Simulation summary

Measurements on Fe2O3 (R-3c) find an ordered moment of 5 μB (α, corundum, for Fe, approximate, neutron diffraction). We ran PBEsol on rhombohedral Fe2O3 (R-3c, no. 167) (remark: doubtful: the run may have ended in a false, metastable or unconverged electronic or spin state) and found that its density of states N(E) averaged over approximately E_F ± 0.4 eV is 0.770 states/eV per atom, its spin polarisation near the Fermi level is -76.38 % and its largest local spin magnetic moment μ_spin is 0.864 Bohr magnetons.

We ran HISS on Pb substituting for Al (Pb_Al) in cubic ZrNiCuAl (F-43m, no. 216) (1 out of 8) and found that its density of states N(E) averaged over approximately E_F ± 0.4 eV is 0.254 states/eV per atom.

We ran r2SCAN on MgPtTe (F-43m) and found that its density of states N(E) averaged over approximately E_F ± 0.4 eV is 0.146 states/eV per atom.

We ran WC on orthorhombic Sc6PtCu5 (Cmmm, no. 65) and found that its density of states N(E) averaged over approximately E_F ± 0.4 eV is 0.765 states/eV per atom.

We ran HSE06 on a substitutional Ge impurity (Ge_Fe) in austenite (Fe) (1 out of 27) and found that its density of states N(E) averaged over approximately E_F ± 0.4 eV is 0.521 states/eV per atom, its spin polarisation near the Fermi level is -59.71 % and its largest local spin magnetic moment μ_spin is 3.177 Bohr magnetons.

When a neutral Hf antisite on the Mo site (Hf_Mo) in monoclinic HfTiMoSi6 (P2, no. 3) (36 atoms per supercell) is calculated with BEEF-vdW, the density of states N(E) averaged over approximately E_F ± 0.4 eV is 0.296 states/eV per atom.

When a neutral Cu antisite on the Si site (Cu_Si) in orthorhombic Cu6InSi (Pmm2, no. 25) (32 atoms per supercell) is calculated with PBEsol, the density of states N(E) averaged over approximately E_F ± 0.4 eV is 0.300 states/eV per atom.

When tetragonal ScTi2Ru3 (P4/mmm, no. 123) is calculated with HSE06, the density of states N(E) averaged over approximately E_F ± 0.4 eV is 0.293 states/eV per atom.

We ran HSE12s on Ga substituting for Ge (Ga_Ge) in hexagonal Ti3Ir2Ge3 (P-62m, no. 189) (1 out of 9) and found that its density of states N(E) averaged over approximately E_F ± 0.4 eV is 0.473 states/eV per atom.

We ran r2SCAN on Ir substituting for Ru (Ir_Ru) in monoclinic HfRuCo2B (P2/m, no. 10) (1 out of 6) and found that its density of states N(E) averaged over approximately E_F ± 0.4 eV is 0.402 states/eV per atom, its spin polarisation near the Fermi level is -31.75 %, its net μ_spin per cell is 6.001 Bohr magnetons and its largest local spin magnetic moment μ_spin is 0.736 Bohr magnetons.

When trigonal ordered NbWS3.5Te0.5 (P3m1, no. 156) is calculated with LDA, the density of states N(E) averaged over approximately E_F ± 0.4 eV is 0.437 states/eV per atom.

When hexagonal Ca2Mg3Ir (P63/mmc, no. 194) is calculated with vdW-DF, the density of states N(E) averaged over approximately E_F ± 0.4 eV is 0.577 states/eV per atom.

When Si substituting for Ge (Si_Ge) in trigonal Zr3RuAl3Ge2 (P31m, no. 157) (1 out of 6) is calculated with r2SCAN, the density of states N(E) averaged over approximately E_F ± 0.4 eV is 0.502 states/eV per atom.

We ran r2SCAN on tetragonal SrMgAlSn2 (I-4m2, no. 119) and found that its density of states N(E) averaged over approximately E_F ± 0.4 eV is 0.346 states/eV per atom.

When Ta substituting for In (Ta_In) in Bi2Te3-type In2Te3 (dopant: Ta, 7.14%) is calculated with r2SCAN+rVV10, the density of states N(E) averaged over approximately E_F ± 0.4 eV is 0.220 states/eV per atom.

We ran HSEsol on a neutral Co antisite on the Ti site (Co_Ti) (12-fold site) in orthorhombic Ti2NbCo3 (Imma, no. 74) (24 atoms per supercell) and found that its density of states N(E) averaged over approximately E_F ± 0.4 eV is 0.403 states/eV per atom, its spin polarisation near the Fermi level is 26.55 %, its net μ_spin per cell is 16.45 Bohr magnetons and its largest local spin magnetic moment μ_spin is 2.096 Bohr magnetons.

We ran LDA on Cd substituting for Al (Cd_Al) in hexagonal Au7Al3 (P63mc, no. 186) (1 out of 12) and found that its density of states N(E) averaged over approximately E_F ± 0.4 eV is 0.281 states/eV per atom.

We ran PBEsol on orthorhombic Ca4Zn3 (Fmmm, no. 69) and found that its density of states N(E) averaged over approximately E_F ± 0.4 eV is 0.643 states/eV per atom.

When Al substituting for Mn (4-fold site) in CuMn5S8 (I-4m2) (1 in 10) is calculated with r2SCAN, the density of states N(E) averaged over approximately E_F ± 0.4 eV is 0.400 states/eV per atom, the spin polarisation near the Fermi level is 98.17 %, the net μ_spin per cell is 26 Bohr magnetons and the largest local spin magnetic moment μ_spin is 4.142 Bohr magnetons.

We ran HSE06 on Ni substituting for Cu in La2Pd3CuAl4 (P-4m2) (1 in 4) and found that its density of states N(E) averaged over approximately E_F ± 0.4 eV is 0.568 states/eV per atom.

When monoclinic Ta3Ir2PdGaAlIn (Pm, no. 6) is calculated with LDA, the density of states N(E) averaged over approximately E_F ± 0.4 eV is 0.506 states/eV per atom.

When P substituting for N (P_N) (next to 4 V and 2 W) in orthorhombic V2W2CN3 (Fmm2, no. 42) (1 out of 9) is calculated with HSEsol, the density of states N(E) averaged over approximately E_F ± 0.4 eV is 0.164 states/eV per atom.

We ran PBEsol on Cl substituting for O (Cl_O) (site 3 of 11) in Magnéli phase Ti6O11 (P-1, no. 2) (1 out of 22) and found that its density of states N(E) averaged over approximately E_F ± 0.4 eV is 0.556 states/eV per atom, its spin polarisation near the Fermi level is 17.85 %, its net μ_spin per cell is 2.327 Bohr magnetons and its largest local spin magnetic moment μ_spin is 0.312 Bohr magnetons.

When tetragonal V2Fe2PtNi3 (I4mm, no. 107) is calculated with r2SCAN, the density of states N(E) averaged over approximately E_F ± 0.4 eV is 0.763 states/eV per atom, the spin polarisation near the Fermi level is -10.81 % and the largest local spin magnetic moment μ_spin is 3.014 Bohr magnetons.